Calculated properties

Calculations on Hf$_{2}$TiCN$_{2}$ (I4/mmm) with PET-OMAD-S (machine-learned potential) yield a cell volume per atom of 11 Å^3/atom.